Computed values

According to DFT-r2SCAN, an In atom (with a share of the trapped electrons; neighbours O at 2.09, 2.10, 2.10 and 2.32 Å; nearest metal In at 3.02 Å; 2.13 Å from the defect) at an O vacancy holding one H (charge -1; as H on metal; the missing O was bonded to 2 In and 1 Ga; nearest metals In at 1.6 Å, In at 2.1 Å, Ga at 2.4 Å, Zn at 3.6 Å and In at 3.9 Å) in amorphous phase of In-Ga-Zn-O with 10:1:1 cation stoichiometry (remark: a learned potential made the glass; it may ionize in a larger cell; metals trap two of the electrons, and in HSE06 such forms are almost never as stable as charge +1) has a gain of s electrons in the atom's sphere (relative to the same atom without the defect) of 0.07. According to transition-state theory on rev-vdW-DF2//r2SCAN+rVV10, the ligand transfer F* + SiHCl(CH3)2 → H* + SiFCl(CH3)2, which hands H to a top Al atom (originally bonded to 2 O and 2 F) on fluorinated α-phase Al₂O₃(0001) with 10.2 F per square nanometre (A = 1.37 nm² per surface cell) (remark: r2SCAN+rVV10 missed its lab check on barriers; the starting site has a lower form) has a log10 of the rate of crossing the barrier in s⁻¹ (from the gas at 1 Torr, per free site, 150 °C) of -4.6, a log10 of the rate of crossing the barrier in s⁻¹ (from the gas at 1 Torr, per free site, 250 °C) of -3.7, a log10 of the rate of crossing the barrier in s⁻¹ (from the gas at 1 Torr, per free site, 350 °C) of -3.0, a log10 of the rate constant of crossing the barrier in s⁻¹ (from the adsorbed state, 150 °C) of 3.3, a log10 of the rate constant of crossing the barrier in s⁻¹ (from the adsorbed state, 250 °C) of 4.9 and a log10 of the rate constant of crossing the barrier in s⁻¹ (from the adsorbed state, 350 °C) of 5.9. At the ωB97M-V/SMD//B3LYP-D4 level, the second transition structure for H₂SO₅ oxidation of the Si-Ge bond in water, SiH(GeH₃)(OH)-GeH₃ cluster representing SiGe (3 further explicit waters, etchant at 1 mol/L, its parts already together, multistep oxidation; at this point: H transfer) shows a Si-Ge Wiberg bond order (bond to the leaving group) of 0.97, an intrinsic atomic orbital charge on the central Si of 0.65 e and an intrinsic atomic orbital charge on the leaving Ge of 0.22 e. At the DFT-r2SCAN level, palladium at the coincidence-site-lattice interface between copper (111) and tantalum-terminated rock-salt TaN(111) (solute coverage 1 atom per 0.72 nm², 13:9 coincidence cell, 13.9° rotation, TaN strained -2.3% and -2.3%) (remark: not checked against measurements; an idealized interface, with no sites tried inside the TaN; the partner has distorted) shows a segregation energy from a substitutional site in bulk Cu (negative if bound) (most stable site) of -0.08 eV. According to r2SCAN+rVV10, a free-standing (1̄01) slab of monoclinic (P21/c) ZrO₂ with 8 cation layers (3 NH₃(ads) per side per cell, cell area 35 Å²) (remark: the same calculation in HSE06 missed its lab check; sensitive to the arrangement of H; the k-mesh can miss a band edge) has an ionisation energy (from the bulk band edge, mean of both faces) of 4.35 eV. At the PBE0-D3(BJ)//ωB97X-D3(BJ) level, the gas-phase protolysis IrH2F4 + H2 → IrH3F3 + HF (remark: the same calculation in ωB97M-V missed its lab check on transition metals' reaction enthalpies; a species has a lower, rearranged form; strong spin-orbit coupling is left out; a species is a high-lying quartet, not what would really form) shows a reaction enthalpy at 298 K of 46.9 kJ/mol. At the HSE06 on r2SCAN geometries level, an O atom (bonded to 4 Zn; 3.80 Å from the defect) at an O vacancy (charge 0; the missing O was bonded to 2 Ga and 1 Zn; nearest metals Ga at 1.5 Å, Ga at 1.6 Å, Zn at 2.4 Å, Ga at 3.3 Å and Zn at 3.5 Å) in amorphous In-Ga-Zn oxide (In:Ga:Zn = 1:3:6) (remark: such values missed their lab check; a learned potential made the glass) shows a quadrupole coupling C_Q of ¹⁷O of 1.72 MHz. According to DD-PBE0 on HSE06 geometries, F on O's site next to Ti on Hf's site in HfSiO4 (I41/amd) (charge 0, spin 1/2, about Cs symmetry, nucleus: Si with 4 O at 1.63 to 1.64 Å, 3.58 Å from the atom with the most spin) (remark: the isotropic part lacks core polarization) has an isotropic ²⁹Si hyperfine coupling a of -2.48 MHz and an axial ²⁹Si hyperfine coupling b (A∥ = a + 2b) of -0.46 MHz. According to LAK on r2SCAN geometries, an In atom (bonded to 6 O; 3.79 Å from the defect) at an O vacancy holding one H (charge -1; as H on metal; the missing O was bonded to 3 In; nearest metals In at 1.8 Å, In at 2.1 Å, In at 2.7 Å, In at 3.5 Å and In at 3.6 Å) in non-crystalline In-Zn oxide of metal composition In:Zn = 2:1 (remark: such values missed their lab check, which had only other elements; a learned potential made the glass; it may ionize in a larger cell; metals trap two of the electrons, and in HSE06 such forms are almost never as stable as charge +1) has a quadrupole coupling C_Q of ¹¹⁵In of -125 MHz. At the ωB97M-V//ωB97X-D3(BJ) level, the gas-phase ion-pair formation e⁻ + VH(NHMe)3 → VH(NHMe)2⁻ + NHMe⁺ (rearranged) + e⁻ (remark: not checked against measurements; unsure, as CCSD(T) disagrees) shows a thermochemical threshold energy at 0 K of 8.22 eV. At the RPBE on rescaled r2SCAN geometries level, C trapped at a vacancy of N in Ta4N3 (I4/mmm) (the lowest of the inequivalent N sites) (remark: not checked against measurements) shows a log10 of the vacancies per host atom needed to trap half of the C (100 °C) of -8.9, a log10 of the vacancies per host atom needed to trap half of the C (400 °C) of -5.2 and a log10 of the vacancies per host atom needed to trap half of the C (800 °C) of -3.6. According to PBEsol ΔSCF on r2SCAN geometries, Re on W's site next to a vacancy of Se in 2H-WSe2 (P63/mmc) (2H polytype, at the measured lattice, charge +1, atom: Se with 1 Re at 2.50 Å and 2 W at 2.52 to 2.53 Å, 2.5 Å from the defect) (remark: such values missed their lab check, which had only other elements) has a core-level Se 3d binding-energy shift (relative to the perfect crystal) of 0.59 eV. At the HSE06 ΔSCF on r2SCAN+rVV10 geometries level, an F atom (in a molecule with no bond to the surface; bonded to C; F-C 1.36 Å; one of 2 alike) of intact adsorbed hexafluorobutadiene on a-SiO₂ with OH coverage of 4.1 nm⁻² (adsorbed at an areal density of 0.69/nm²) (remark: not checked against measurements; one small patch, and a learned potential made the glass; the surface is metastable, as it has a lower form) shows a core-level F 1s binding-energy shift (relative to F bonded to C in gaseous C4F6, F-C 1.35 Å) of -0.67 eV. According to r2SCAN-D4//ωB97X-D3(BJ), gaseous Ti(CH2tBu)Cl3 (name: trichloro(neopentyl)titanium) (remark: not checked against measurements) has a vertical ionization energy of 9.43 eV, a vertical electron affinity of 1.43 eV, an adiabatic electron affinity of 1.95 eV and an anion vertical detachment energy of 2.26 eV. At the r2SCAN+rVV10//rev-vdW-DF2 level, the reaction MoF5* → MoF4* + F* on Mo(110) precovered with 10.7 CO per nm² (1.12 nm² cell) (remark: the same calculation in rev-vdW-DF2 missed its lab check on clean surfaces' barriers; it binds differently on the clean surface) shows an energy of the transition state less that on the clean surface, both relative to the gas of 3.04 eV. At the r2SCAN ΔSCF on r2SCAN+rVV10 geometries level, a Cl atom (bonded to Si of the surface) of reacted WCl5 (split into Cl4W (on Ni and Si) and Cl (on Si)) on bare NiSi(010), in the setting Pnma, whose b is the shortest axis (coverage 0.89 per nm²) (remark: its lab check passed, but had no case like this; the thin slab distorts; the surface is metastable, as it has a lower form; other products may be lower) shows a core-level Cl 2p3/2 binding energy (from the Fermi level, calibrated to one measured line) of 198.53 eV.